First-principles data

[r²SCAN] AlIn2Sb3 (space group Imm2), +2% uniaxial strain along [100]: density of states within about 0.4 eV of the Fermi level = 0.324 states/eV per atom, energy relative to the unstrained cell = 4.225 meV/atom, uniaxial stress, positive in tension = 2.494 GPa
[GGA-PBEsol] CrZr2NbN4 (space group I-4m2), alternating spin-up and spin-down (001) planes: density of states within about 0.4 eV of the Fermi level = 0.394 states/eV per atom, largest spin moment on one atom = 2.624 μB, energy relative to the ferromagnetic start = -51.59 meV per Cr atom
[r²SCAN] simple hexagonal Si, starting from the Cmcm structure: density of states within about 0.4 eV of the Fermi level = 0.367 states/eV per atom, energy relative to the P6/mmm structure = 2.42 meV/atom
[GGA-PBEsol] Ru2CuAl6 (space group C2/c), uniaxial [010] strain of -0.5%: density of states within about 0.4 eV of the Fermi level = 0.472 states/eV per atom, energy relative to the unstrained cell = 0.115 meV/atom, uniaxial stress, positive in tension = -0.468 GPa
[LAK] Nb4TiC3 (space group P6_3/mmc), at 16 GPa: density of states within about 0.4 eV of the Fermi level = 0.593 states/eV per atom
[LDA+SOC] Mn3PtPdNi7 (space group Pmmm), at 3 GPa: density of states within about 0.4 eV of the Fermi level = 1.198 states/eV per atom, largest spin moment on one atom = 3.038 μB, largest orbital moment on one atom, in size = 0.033 μB
[LAK] Fe5CoAl2 (space group Pbam), fixed Fe5CoGa2 cell: density of states within about 0.4 eV of the Fermi level = 0.438 states/eV per atom, spin polarisation near the Fermi level = -28.75 %, largest spin moment on one atom = 2.810 μB
[HSE] Ni2AlIn (space group Pmma), +1.2% shear strain between [010] and [100]: density of states within about 0.4 eV of the Fermi level = 0.323 states/eV per atom, energy relative to the unstrained cell = 0.341 meV/atom, shear stress = 0.578 GPa
[r2SCAN+D3(BJ)] ReWMo2Se8 (space group Imm2): density of states within about 0.4 eV of the Fermi level = 0.223 states/eV per atom
[HISS] Fe5Co6In (space group Immm), -0.8% biaxial strain in the (001) plane: density of states within about 0.4 eV of the Fermi level = 0.154 states/eV per atom, spin polarisation near the Fermi level = 37.91 %, largest spin moment on one atom = 3.326 μB
[LDA+SOC] Pd3Cd7 (space group Im-3m) (remark: doubtful): density of states within about 0.4 eV of the Fermi level = 0.419 states/eV per atom
[HSE] AgAuGa2Se8 (space group P-1): density of states within about 0.4 eV of the Fermi level = 0.288 states/eV per atom
[HISS+SOC] GeSeS (space group P4/mbm): density of states within about 0.4 eV of the Fermi level = 0.026 states/eV per atom
[mTASK] NaLuTe2 (space group P3m1), P3m1 ordering, 25% unlike pairs: density of states within about 0.4 eV of the Fermi level = 0.354 states/eV per atom
[r²SCAN] Sr3RuFe2Se9 (space group P-3m1): density of states within about 0.4 eV of the Fermi level = 0.688 states/eV per atom, spin polarisation near the Fermi level = -36.18 %, largest spin moment on one atom = 3.368 μB
[LDA+SOC] W3MoSe4Te4 (space group Pm), (001)-plane biaxial strain: +3%: density of states within about 0.4 eV of the Fermi level = 0.348 states/eV per atom
[HSE06+D3(BJ)] NbW3Se7Te (space group P3m1), uniaxial [1-100] strain of -3% (remark: doubtful: this method may have relaxed the cell to another structure than the given one): density of states within about 0.4 eV of the Fermi level = 0.201 states/eV per atom, energy relative to the unstrained cell = 4.297 meV/atom, uniaxial stress, positive in tension = -2.630 GPa
[r²SCAN] FeAg2 (space group Pnma), on the lattice of FePd2: density of states within about 0.4 eV of the Fermi level = 0.570 states/eV per atom, spin polarisation near the Fermi level = -50.20 %, largest spin moment on one atom = 2.935 μB
[r2SCAN+D3(BJ)-ATM] C10H8Cl2AgI2N2 (space group P-1), (001)-plane biaxial strain: -1.2%: density of states within about 0.4 eV of the Fermi level = 0.110 states/eV per atom, energy relative to the unstrained cell = 0.296 meV/atom, mean in-plane stress, positive in tension = -0.295 GPa
[r²SCAN] Cu4O3 (space group I4_1/amd), -2.4% biaxial strain in (110), no Poisson relaxation (remark: doubtful: the average over energy may be far from the value at the Fermi level itself, and can even change the other way): density of states within about 0.4 eV of the Fermi level = 0.147 states/eV per atom, spin polarisation near the Fermi level = -6.27 %
[AM05] SnC9Si2 (space group P-4m2), +3.6% uniaxial strain along [110], other dimensions held: density of states within about 0.4 eV of the Fermi level = 0.046 states/eV per atom
[MS-PBEl] ZrTaMo2S8 (space group Pmm2), (010)-plane biaxial strain: +2%: density of states within about 0.4 eV of the Fermi level = 0.503 states/eV per atom
[GGA-PBEsol] Ba3Sr3Pb2SiGe3 (space group C2): density of states within about 0.4 eV of the Fermi level = 0.447 states/eV per atom, shear modulus (Hill average) = 21.10 GPa, Young's modulus (Hill average) = 52.51 GPa, Poisson's ratio (Hill average) = 0.244, longitudinal speed of sound in a polycrystal = 3.305 km/s, transverse speed of sound in a polycrystal = 1.922 km/s
[r²SCAN] MnRu2Ga (space group R-3m), +1.5% biaxial strain in (10-10), no Poisson relaxation: density of states within about 0.4 eV of the Fermi level = 0.582 states/eV per atom, largest spin moment on one atom = 3.189 μB, mean in-plane stress, positive in tension = 7.520 GPa